Calculated properties

Ge3SSeTe (P3m1, #156), (11-20) face, 6.0 Å film
functional: DFT (PBE)
ionization energy: 4.60 eV

B-tantalum pentoxide
functional: DFT (r2SCAN)
shortest distance between two atoms: 1.843 Å

BiSb$_3$Se$_3$Te$_3$ (Cm), neutral Bi on the Se site (BiSe) (next to 3 Bi and 3 Sb), 30-atom supercell, elemental reference states
functional: r2SCAN+D3(BJ)
defect formation energy: 1.89 eV

HfSn2GeO8 (Pmmm)
functional: MACE-MPA-0 (machine-learned potential)
energy of formation: -2.23 eV/atom

dinickel germanide (P6$_3$/mmc), In substituting for Ge (InGe), 1/12 substitution
functional: DFT (PBEsol)
substitution energy: 0.84 eV

MgZnSe$_2$ (P3m1), neutral Se on the Zn site (SeZn), (0001) biaxial strain ε = -0.8%, 36-atom cell, relative to the pure elements
functional: DFT (PBEsol)
defect formation energy: 2.91 eV

willemite-II Si3N4 (I-43d), neutral N interstitial, 56-atom cell
functional: DFT (PBEsol)
largest shift of a host atom: 0.916 Å

Sn2S3Se (P3m1), I substituting for S (site 2 of 6), 16.7% I
functional: PBE+D3(BJ)
calculated gap between filled and empty levels: 0.000 eV

Pt$_{10}$AuAlP$_2$ (Pmmm), neutral Pt vacancy (VPt) (12-fold site), 28-atom supercell, elemental reference states
functional: PW91
remark: doubtful: it includes the strain energy of another functional's geometry
defect formation energy: 0.94 eV

Cs$_2$AgBiF$_6$ (Fm-3m), neutral Cs vacancy (VCs), 30-atom supercell, elemental reference states
functional: DFT (r2SCAN)
defect formation energy: 4.46 eV

MoS2, sheet
functional: DFT (PBE)
electron affinity: 4.25 eV

RbAuS(100) slab (Cmcm), 16.5 Å slab
functional: DFT (r2SCAN)
electron affinity: 2.04 eV

SnGe (P3m1)
functional: DFT (r2SCAN)
calculated band gap: 0.00 eV

Al$_2$PAs (Pm), S substituting for P (SP) (site 1 of 3), 16.7% S-doped
functional: revPBE
remark: doubtful
net spin moment of the cell: 0.315 μB
largest spin moment on one atom: 0.013 μB

SnPtS$_2$Se$_2$ (Pm)
functional: rev-vdW-DF2
volume: 22.3 Å³/atom

Al7AsSb6 (R3m), neutral Al vacancy (site 3 of 7), 42-atom cell, from the pure elements
functional: MACE-MPA-0 (machine-learned potential)
defect formation energy: 2.06 eV

W5Mo (Cmmm), (010) surface, 4.5 Å film
functional: DFT (LDA)
remark: doubtful: it includes the strain energy of another functional's geometry
surface energy: 3.39 J/m2

2H-tungsten ditelluride, freestanding sheet, 1L
functional: DFT (PBE)
ionization energy: 4.68 eV

LaCu$_2$Ge$_2$ (I4/mmm)
functional: DFT (PBEsol)
lattice constant a: 4.183 Å
lattice constant c: 10.11 Å
density: 7.725 g/cm³
mean distance to the nearest neighbour: 2.598 Å
shortest distance between two atoms: 2.443 Å
lab value: a = 4.265, c = 10.17 Å (CeAl2Ga2 type)

orthorhombic zinc silicon nitride(100) slab (Pna2$_1$), 10.5 Å slab
functional: PET-OMat-S (machine-learned potential)
surface energy: 1.85 J/m2

lanthanum dicarbide, slab cut parallel to the (001) plane, ca. 13 Å thick, outermost carbon exchanged for germanium
functional: PBE+D3(BJ)
density of states within about 0.2 eV of the Fermi level: 0.344 states/eV per atom

SrCaRu$_2$O$_6$ (Amm2)
functional: DFT (PBEsol)
density of states within about 0.4 eV of the Fermi level: 0.661 states/eV per atom

CuAu-ordered Ga2AsP (P-4m2)
functional: revPBE
bulk modulus: 67 GPa

europium hexaboride (Pm-3m), neutral B interstitial ($\mathrm{B_{i}}$), 28-atom host supercell
functional: r2SCAN+D4
net spin moment of the cell: 27.39 μB
largest spin moment on one atom: 6.635 μB

InGa$_5$As$_6$ (Pm)
functional: DFT (r2SCAN)
remark: doubtful: it includes the strain energy of another functional's geometry
energy of formation: -0.43 eV/atom

In$_2$SnPb (I-42d)
functional: rev-vdW-DF2
remark: doubtful: it includes the strain energy of another functional's geometry
energy of mixing from InSn and InPb in the I-4m2 structure: -4.388 meV/atom

TiTaCN(11-20) slab (R3m), 9.2 Å slab
functional: DFT (PBE)
work function: 3.62 eV

rock salt vanadium carbide
functional: DFT (r2SCAN)
lattice constant a: 4.148 Å
lab value: a = 4.14 Å

Ba2AlTaO6 (P4/mmm), neutral Ta vacancy, 40-atom cell, from the pure elements
functional: DFT (PBEsol)
remark: doubtful: it includes the strain energy of another functional's geometry
defect formation energy: 15.23 eV

TiMoN$_2$(11-20) slab (P-6m2), 8.7 Å slab
functional: DFT (PBEsol)
calculated band gap: 0.00 eV

silicon disulfide (P4$_2$/nmc)
functional: rSCAN
hole mass (harmonic mean over directions): 0.975 m_e

Ba3SrBiSb (Imm2)
functional: DFT (LDA)
volume: 39.6 Å³/atom